formula & symmetry & case & functional & remark & semilocal electron affinity [eV] & semilocal ionisation energy [eV] & expt. \\
\hline
CuCdF$_4$ & I4/mcm & (1 0 0) face & r2SCAN+rVV10 & - & 6.02 & 8.13 & - \\
SbBO$_3$ & C2/c & (1 1 1) face & r2SCAN+rVV10 & - & 2.12 & 6.01 & - \\
rock-salt BaO & - & (1 0 0) face & r2SCAN+rVV10 & - & 0.86 & 3.13 & BaO (Fm-3m): electron affinity = 1 eV (single crystal, approximate value, optical), ionisation energy = 5 eV (photoemission threshold) \\
luzonite-type In$_{0.25}$Ga$_{0.75}$P & P$\bar{4}$3m & (1 1 0) face & r2SCAN+rVV10 & - & 3.86 & 5.47 & - \\
ordered LiTa$_{0.75}$Nb$_{0.25}$O$_3$ & R3 & (10$\bar{1}$0) face & r2SCAN+rVV10 & from the mean of two faces 0.4 eV apart & 4.00 & 8.17 & - \\
Mg2HgS3 & Fdd2 & (010) surface & r2SCAN+rVV10 & - & 4.36 & 6.56 & - \\
BiCdS$_2$Cl & Pnma & (1 0 1) face & r2SCAN+rVV10 & - & 4.18 & 6.52 & - \\
K2Te & Fm-3m & (111) surface & r2SCAN+rVV10 & - & 1.23 & 3.76 & - \\
TlPt2S3 & P-3m1 & (0001) surface & r2SCAN+rVV10 & - & 3.95 & 4.85 & - \\
trigonal K2 O8 Rb1 Tb1 V2 & P-3m1 & (0001)-oriented surface & r2SCAN+rVV10 & 4f levels left out & 2.54 & 6.33 & - \\
CaLaCrMoO$_6$ & Pc & (0 1 0) face & DFT (r2SCAN) & - & 3.68 & 3.91 & - \\
SrAs$_2$O$_6$ & P$\bar{3}$1m & (10$\bar{1}$1) face & r2SCAN+rVV10 & - & 3.56 & 7.99 & - \\
BaBiO(BO$_3$) & Pnma & (1 0 1) face & r2SCAN+rVV10 & - & 1.92 & 6.01 & - \\
bismuthinite (Bi2S3) & Pnma & (100) surface & r2SCAN+rVV10 & - & 4.18 & 5.78 & - \\
zircon-type NbBO$_4$ & - & (1 0 1) face & r2SCAN+rVV10 & about 0.7 eV more on a face of like energy & 4.17 & 7.33 & - \\
orthorhombic Ca$_3$Mn$_2$O$_7$ & Cmc2$_1$ & (1 0 0) face & r2SCAN+U+rVV10 & - & 2.80 & 4.41 & - \\
Ga$_3$SbTe$_3$ & Cm & (0 1 0) face & r2SCAN+rVV10 & about 0.4 eV more on a face of like energy & 4.32 & 4.64 & - \\
ordered Cd$_{0.2}$Zn$_{0.8}$Se$_{0.8}$S$_{0.2}$ & Imm2 & (0 1 0) face & r2SCAN+rVV10 & - & 4.30 & 6.05 & - \\
trirutile Cr$_2$TeO$_6$ & - & (1 1 0) face & r2SCAN+U+rVV10 & - & 5.12 & 7.27 & - \\
Sr$_3$Al$_2$P$_4$ & C2/c & (1 0 1) face & r2SCAN+rVV10 & - & 2.29 & 3.86 & - \\
scheelite-type PbWO$_4$ & I4$_1$/a & (0 0 1) face & r2SCAN+rVV10 & about 1.3 eV less on a face of like energy & 3.81 & 7.35 & - \\
Pb2Bi2Po2S3 & P-3m1 & (0001) surface & r2SCAN+rVV10 & - & 4.23 & 4.68 & - \\
half-Heusler ScPtSb & F$\bar{4}$3m & (1 1 0) face & r2SCAN+rVV10 & - & 3.38 & 4.13 & - \\
Ac$_6$IrO$_{12}$ & R$\bar{3}$ & (0001) face & r2SCAN+rVV10 & - & 4.03 & 5.07 & - \\
Bi$_2$Si$_3$O$_9$ & P6$_3$/m & (0001) face & DFT (r2SCAN) & - & 0.45 & 4.90 & - \\
Al$_4$CON$_2$ & I$\bar{4}$2m & (1 1 0) face & r2SCAN+rVV10 & from the mean of two faces 0.6 eV apart & 3.22 & 5.66 & - \\
Ba$_4$Nb$_6$O$_{19}$ & I23 & (2 1 1) face & r2SCAN+rVV10 & from the mean of two faces 1.6 eV apart; the crystal distorts in a learned potential & 4.68 & 6.36 & - \\
Hg$_2$ZnS$_3$ & Cmc2$_1$ & (1 0 0) face & r2SCAN+rVV10 & - & 5.27 & 5.89 & - \\
CoPS & P213 & (100) surface & r2SCAN+rVV10 & - & 4.49 & 5.92 & - \\
GdO(NO$_2$) & Cmme & (0 0 1) face & r2SCAN+rVV10 & the crystal distorts in a learned potential & 5.38 & 7.62 & - \\
orthorhombic NdCrO$_3$ & - & (1 2 1) face & DFT (r2SCAN) & 4f levels left out & 2.81 & 5.29 & - \\
pyrite-type GeN$_2$ & - & (1 0 0) face & r2SCAN+rVV10 & - & 2.66 & 5.68 & - \\